Computed values

[r²SCAN] rock salt GaN with Be on 2.08% of the cation sites and O on 2.08% of the anion sites, stress-free, one quasi-random Ga47BeN47O cell (remark: the same calculation in r2SCAN+rVV10 missed its lab check): relative energy (wurtzite phase = 0) = 931.5 meV per formula unit
[r2SCAN+rVV10] wurtzite Al0.75Sc0.25N with Zn on 6.25% of the cation sites and compensating vacancies on 2.08% of the N sites, stress-free, one quasi-random Al33Sc12Zn3N47 cell, uniform polarization reversal through the layered hexagonal structure (remark: this method missed its lab check; real films switch at far lower fields): intrinsic switching field from the maximum slope of the energy path, forward = 17.1 MV/cm, intrinsic Ec from the steepest slope of the path (backward) = 16.3 MV/cm
[HSE06 on r2SCAN geometries] interstitial Ru in amorphous Y₂Si₂O₇, q = +2, cell-to-cell mean (remark: not checked against measurements; a learned potential made the glass): Em (10 Å, from lowest-energy site) = 3.29 eV
[r2SCAN with semicore states] amorphous InGaZnO4 (cooled at 3 K/ps), In atom (bonded to 6 O at 2.09 to 2.52 Å), defect-free, quenched sample 4 (remark: such values missed their lab check, which had only other elements; a learned potential made the glass): nuclear quadrupole interaction constant C_Q(¹¹⁵In) = -279 MHz
[r2SCAN+rVV10//rev-vdW-DF2] decomposition of chemisorbed or physisorbed Ti(NH₂)Br₂ to surface-bound Ti(NH₂)Br and Br on N/Ti-terminated TiN(100) (remark: the same calculation in rev-vdW-DF2 missed its lab check): reaction barrier measured from the adsorbed reactant = 0.60 eV
[ωB97M-V/SMD//B3LYP-D4 with no outer waters] aqueous conversion of [CuF2(H2O)4] (octahedral, doublet) to [CuF2(H2O)3] (square pyramidal, doublet), reaction balanced with liquid water (remark: not checked against measurements): change in standard Gibbs free energy at 25 °C = -4.4 kJ/mol
[LAK on r2SCAN geometries] amorphous multicomponent oxide with In, Ga and Zn cations in a mole ratio of 1:1:2, O atom (bonded to 2 In and 2 Zn; to 2 In and 1 Zn without the defect; 2.89 Å from the defect) at an O vacancy (charge +2; the missing O was bonded to 2 In and 2 Zn; nearest metals Zn at 2.0 Å, In at 2.4 Å, In at 2.4 Å, Zn at 3.0 Å and Ga at 3.4 Å) (remark: such values missed their lab check; a learned potential made the glass; includes a lasting rearrangement of the glass): ¹⁷O C_Q = -2.19 MHz
[transition-state theory on optB88-vdW//r2SCAN+rVV10] clean copper (111) surface, reaction Ta(NMe2)5 → C10H29N5Ta* + H* (by C-H scission; Ta(NMe2)5 = pentakis(dimethylamido)tantalum) at a full inhibitor layer of acetylacetone (enol) (bound by Hacac → C5H7O2* + ½ H2; 2.7 per nm²), less one molecule per cell,, 1.48 nm² supercell, gas pressure 10 Pa (remark: not checked against measurements; an unconfirmed saddle; the inhibitors move aside, over an unknown barrier; with estimated vibrations): Arrhenius activation energy Ea with the adsorbed state as initial state, T = 250 °C = 0.48 eV, log10 of the first-order rate constant for reaction of the adsorbed species, in s⁻¹, at 250 °C = 9.5, log10 of the reaction probability at 250 °C = -0.2
[HSE06] diamond cubic silicon (Fd3̄m, cubic), B–Au complex (B_{Si}–Au_{Si}), charge 0, spin 1, about C1 symmetry, nucleus: Au with 1 B at 2.27 Å and 3 Si at 2.47 to 2.49 Å, part of the defect, 2.27 Å from the atom with the most spin (remark: transition-metal guests' couplings missed their lab check; the ground state is unsure; the orbital term is left out, and may be large): isotropic part of the ¹⁹⁷Au hyperfine tensor = 9.68 MHz, ¹⁹⁷Au hyperfine anisotropy parameter (A∥ − a_iso)/2 = -8.95 MHz
[r2SCAN+rVV10] iPrOH adsorbed on β-Si3N4(0001) with 6.0 OH and 6.0 NH per nm², adsorbed as the whole molecule, 0.67 per square nanometre (remark: the surface is metastable, as it has a lower form): surface deformation energy = 0.34 eV, adsorbate strain energy (distortion/interaction analysis) = 0.02 eV, interaction energy between the distorted adsorbate and distorted surface = -1.21 eV, nonlocal dispersion contribution to the adsorption energy = -0.23 eV
[harmonic transition-state theory on optB88-vdW//rev-vdW-DF2] reaction Ru(EtCp)(dmpd)* → Ru(EtCp)* + dmpd* on Ru(0001), dmpd: 2,4-dimethylpentadienyl (remark: the same calculation in rev-vdW-DF2 missed its lab check on barriers; an adsorbed state has a lower form, perhaps behind a barrier; only an estimate, as no saddle converged): log10 kf(200 °C) in s⁻¹ = 4.6, log10 kf(300 °C) in s⁻¹ = 6.0, log10 kf(400 °C) in s⁻¹ = 7.0
[r2SCAN+rVV10] clean molybdenum (110) surface, reaction [C6H5N]H* + Hf(NMe2)4 → [C6H5N]Hf(NMe2)3* + HNMe2 (Hf(NMe2)4 = tetrakis(dimethylamido)hafnium) at a full inhibitor layer of aniline (bound by aniline → C6H6N* + ½ H2; 2.6 per nm²), surface cell area 1.54 nm²: d_short(H-N) of the reacting pairs at the TS = 1.29 angstrom, longer of the two H-N distances involved in the reaction at the transition state = 1.41 angstrom, d_short(Hf-N) of the reacting pairs at the TS = 2.32 angstrom, longer of the two Hf-N distances involved in the reaction at the transition state = 2.34 angstrom
[PBE0-D3(BJ)//ωB97X-D3(BJ)] Cl⁺ fragment ion production via e⁻ + ZrCl₂ → ZrCl + Cl⁺ + 2e⁻ in the gas phase (remark: not checked against measurements; a ground state's spin is unsure): 0 K thermochemical threshold energy = 18.24 eV
[LC-ωPBE-D3(BJ)/SMD//B3LYP-D4] the aqueous cleavage of the Si-Ge bond of Si(GeH3)F2-GeH3 (a cluster model of SiGe) by water, 3 further explicit waters, in pure water, associative path (remark: this method missed its lab check; ωB97M-V's barriers for Ge and SiGe are far above those from measured etch rates): Gibbs energy of activation at 25 °C taken as the largest increase from the reactants or any preceding minimum = 77.5 kJ/mol, log10(k_Eyring/s⁻¹) per bond at 25 °C in pure water = -0.8
[HISS] ordered Hf₀.₅Zr₀.₅O₂ (Pc, monoclinic), Pt substitutional on Hf (Pt_{Hf}), M_tot = 0 μ_B at q = -2, M_tot = 1 μ_B at q = -3, metastable state at q = -3 (remark: one charge is never the lowest (negative U); such values missed their lab check): vertical absorption energy for exciting an electron from the defect at charge -3 to the conduction band = 2.60 eV
[LDA + Kubo-Greenwood on PBEsol geometries] dimolybdenum nitride (Mo₂N) (I4₁/amd, tetragonal), Si randomly substituted for Mo, mean over directions with stationary atoms, defect-to-lattice-site ratio 3.1:100, or 5% of the molybdenum positions (remark: not checked against measurements; the perfect host distorts too; even the perfect host changes shape in PBEsol, so it may not keep this structure): residual (zero-temperature) resistivity = 77.9 μΩ-cm, ratio of residual resistivity ρ0 to defect content = 25 μΩ cm per % of sites
[ωB97M(2)//PBE0-D3(BJ)] gas-phase reaction CoCp(CO)(NCMe) → CoCp(NCMe) + CO, NCMe: acetonitrile (remark: this method missed its lab check; far from the other functionals; a ground state's spin is unsure): bond dissociation enthalpy (BDE) at 298 K = 256.1 kJ/mol
[PBEsol] Mo at the Σ11 (113)[1-10] symmetric tilt grain boundary in fcc Rh, one solute atom per 0.84 nm² (remark: only its sign in r2SCAN was checked against measurements): Rice-Wang strengthening energy per solute atom (positive = strengthening, negative = embrittling), solute left at its as-cleaved site = 0.11 eV
[one-shot HSE06 on r2SCAN+rVV10 orbitals and geometries] freestanding (100)-oriented antipolar Pbca ZrO₂ thin film with a thickness of 6 cation layers, indexed with a = 10.1 Å, b = 5.3 Å, c = 5.1 Å, 2 × (O → NH) per 27 Å² on each surface (remark: not checked against measurements; sensitive to the arrangement of H; the k-mesh can miss a band edge): ionisation energy (mean of both faces) = 6.25 eV, Eea averaged over the two sides = 1.57 eV, theoretical energy band gap (counting any surface states) = 4.67 eV
[PBEsol] ZrO₂ (polar orthorhombic, Pca2_1) co-doped with Ga on 3.12% and Sc on 3.12% of cation sites, with charge-compensating vacancies on 1.56% of the O sublattice, zero external stress, single Zr₃₀GaScO₆₃ SQS cell, concerted ferroelectric switching by O migration across the cation layers via Pbcm (remark: the same calculation in r2SCAN+rVV10 missed its lab check; real films switch at far lower fields): intrinsic switching field from the maximum slope of the energy path, forward = 13.8 MV/cm, intrinsic Ec from the steepest slope of the path (backward) = 13.7 MV/cm
[r²SCAN] Mn substituting for Si at the Σ11 (113)[1-10] symmetric tilt grain boundary in fluorite CoSi2, substituting on the most compressed Si site, one solute atom per 0.94 nm² (remark: not checked against measurements): impurity segregation energy with respect to a substitutional lattice site in bulk CoSi₂ (negative if bound) = -0.40 eV
[HSE06] alpha-quartz silica, O–Ge complex (Oᵢ–Ge_{Si}), charge +1, spin 1/2, about C1 symmetry, nucleus: Si with 4 O at 1.57 to 1.76 Å, 2.47 Å from the atom with the most spin (remark: the isotropic part lacks core polarization): eigenvalue of A(²⁹Si) closest to zero = 6.63 MHz, middle principal silicon-29 HFC value by magnitude = 9.74 MHz, silicon-29 hyperfine interaction along the principal axis of strongest coupling = 10.2 MHz
[PBEsol + Boltzmann transport with a constant mean free path] LaAuSb (P6₃/mmc, hexagonal), r2SCAN-relaxed structure (remark: not checked against measurements; without dispersion, so weakly bound layers or chains may lie too far apart; its Fermi surface is small, so slight doping could change this greatly): transverse ordinary magnetoresistance Δρ/ρ0 (three-axis mean, B × mean free path = 100 T·nm) = 12 %, transverse ordinary magnetoresistance Δρ/ρ0 (three-axis mean, B × mean free path = 1000 T·nm) = 280 %, longitudinal orbital magnetoresistance Δρ/ρ at Bℓ = 100 T nm, averaged over three axes = 4.1 %, longitudinal orbital magnetoresistance Δρ/ρ at Bℓ = 1000 T nm, averaged over three axes = 23 %
[ωB97M-V/C-PCM//B3LYP-D4] the aqueous cleavage of the Si-Si bond of Si(OH)3-SiH3 (a cluster model of silicon) by OH⁻, no further explicit waters, etchant at 1 mol/L, associative path (remark: this method missed its lab check; with so few waters the separated reactants lie too high, so the etchant seems too reactive): complexation free energy at 25 °C (reactant complex minus separated reactants) = -76.5 kJ/mol, ΔG of TS1 for Si-O bond formation at 25 °C with respect to the separate reactants = -26.7 kJ/mol, free energy of intermediate 1 (adduct) at 25 °C with respect to the separated reactants = -63.3 kJ/mol, ΔG of the second intermediate vs. separated reactants (bond broken, new group bound to the center, 25 °C) = -112.9 kJ/mol, ΔG(separated reactants → H-transfer TS3) at 25 °C = -99.0 kJ/mol, relative free energy of the product complex (PC) at 25 °C, with the sum of the isolated reactants set to zero = -162.6 kJ/mol
[ωB97X-D3(BJ)] formation of Co(NH₂)₂(CO)₃ from Co(CO)₃ and N₂H₄ by gas-phase oxidative addition: reaction entropy ΔSr (298 K, 1 bar) = -145.2 J/(mol K), zero-point energy difference (products minus reactants) = -3.4 kJ/mol
[RPBE on rescaled r2SCAN geometries] tungsten carbide (WC) (P6̄m2, hexagonal), freestanding 0.99 nm (0001) film, 7 atomic layers, symmetric W termination (remark: not checked against measurements): formation energy per atom relative to the bulk compound at 0 K (chemical potential of excess atoms taken from tungsten metal) = 0.419 eV per atom, 0 K surface excess energy per nominal area with a metallic W reservoir for off-stoichiometric atoms = 3.15 J/m²
[CCSD(T)//ωB97X-D3(BJ)] electron-induced cleavage of a free S(NH₂)₂ molecule into neutral H₂NS, the NH₂⁺ fragment ion and 2 outgoing electrons (remark: not checked against measurements): 0 K thermochemical threshold energy = 13.62 eV
[HSE06 on r2SCAN geometries] amorphous In-Zn oxide (In:Zn = 5:1), O vacancy (charge +1; the missing O was bonded to 3 In; nearest metals In at 1.9 Å, In at 2.0 Å, In at 2.1 Å, In at 3.5 Å and In at 3.8 Å) (remark: not checked against measurements; a learned potential made the glass; it may ionize in a larger cell; this form is never the stable one in HSE06): standard deviation of the complete electron paramagnetic resonance line shape from hyperfine coupling to indium, gallium and hydrogen nuclei = 193.1 mT, overall ESR hyperfine broadening from In, Ga and H nuclei (standard deviation σ, single dominant nucleus excluded) = 125.2 mT, spin participation ratio (as a fraction of a cell of about 170 atoms) = 0.095
[RPBE ΔSCF on r2SCAN+rVV10 geometries] bare (110) face of NiAl, surface Ni atom (bonded to 6 Al and 4 Ni, and to O of the adsorbate; 0.1 Å below the adsorbate-free surface's top heavy atom) beside adsorbed atomic O, 1.08 nm⁻² coverage (remark: its lab check passed, but had no case like this): Ni 2p3/2 BE (vs. EF, one-point calibration to experiment) = 852.44 eV, nickel 2p3/2 core-electron binding energy shift (ΔCEBE) from the same level in the substrate = -0.43 eV
[PBE0-D3(BJ)/SMD//B3LYP-D4 with no outer waters] reaction of [Zn(NH₃)₅]²⁺ with NH₃ in water to give [Zn(NH₃)₆]²⁺ (remark: the same calculation in ωB97M-V/SMD missed its lab check; the method's mean absolute error on like measurements is 8.8 log units): log₁₀ K_bind (25 °C) = -1.4
[HISS] near-interface oxygen vacancy in a-HfO₂/a-InGa₃Zn₂O₈, 2.5 Å from interface 1 in a-InGa₃Zn₂O₈, coordinated by 2 Ga and 1 In (remark: one site in one model; the glass itself may hold the carrier; includes a wider rearrangement of the stack; a lower structure may be missing; the same calculation in HSE06 missed its lab check): Et − Ev (+2/0), a-InGa₃Zn₂O₈ = 3.41 eV
[r2SCAN ΔSCF on r2SCAN+rVV10 geometries] TiO₂(001) (anatase, hydroxylated, terminal OH at 4.7 nm⁻²), C atom (in C2F3O2; bonded to 3 F and C) of the adsorbed product of the step OH* + CF3COOH → O2CCF3* + H2O, 0.78 nm⁻² coverage (remark: not checked against measurements; the real surface's full reconstruction is left out; the product may have lower forms): C 1s binding energy minus that of C bonded to 3 F and C in gaseous CF₃COOH = -1.53 eV, initial-state C 1s binding energy shift with respect to C bound to 3 F and another C in gaseous CF₃COOH = -0.18 eV, ΔBE_final-state(C 1s) vs. C bonded to 3 F and C in CF₃COOH(g) = -1.35 eV